orthorhombic CoPd2ZrO6 in No. 26 / r2SCAN+U / E_form: -1.64 eV atom⁻¹
triclinic ZnPdScF7 in No. 2 / DFT (r2SCAN) / E_form: -2.87 eV atom⁻¹
orthorhombic Hf2Si3Bi2 in No. 59, treated as non-magnetic / r2SCAN+rVV10 / E_form: -0.32 eV atom⁻¹
orthorhombic Ti3Sn in No. 63 / DFT (r2SCAN) / E_form: -0.34 eV atom⁻¹
NbGe6 in C2 / DFT (r2SCAN) / E_form: -0.01 eV atom⁻¹
monoclinic LiMg2Si4N7 in No. 4 / hybrid DFT (HSE06) / E_form: -1.20 eV atom⁻¹
CaGe2Bi2 in P21/m / DFT (r2SCAN) / E_form: -0.29 eV atom⁻¹
Co7Ge in Pm-3 / DFT (r2SCAN) / E_form: 0.11 eV atom⁻¹
tetragonal Ca2Fe3RhAs4 in No. 132 / DFT (PBEsol) / E_form: -0.64 eV atom⁻¹
Ba3HfSe5 in C2/c / DFT (r2SCAN) / E_form: -2.14 eV atom⁻¹
rhombohedral Bi2ZnTiO6 in No. 146 / r2SCAN+D4 / E_form: -2.02 eV atom⁻¹
monoclinic BiSbF in No. 14 / r2SCAN+rVV10 / E_form: -1.11 eV atom⁻¹
cubic Zr2CrAg in No. 225 / DFT (r2SCAN) / E_form: 0.13 eV atom⁻¹
tetragonal Sr2MgMn2As2O2 in No. 139 / DFT (r2SCAN) / E_form: -1.85 eV atom⁻¹
Hf2SnO2 in I4/mmm / DFT (r2SCAN) / E_form: -2.29 eV atom⁻¹
monoclinic BaFe2TiO6 in No. 8 / r2SCAN+U / E_form: -2.53 eV atom⁻¹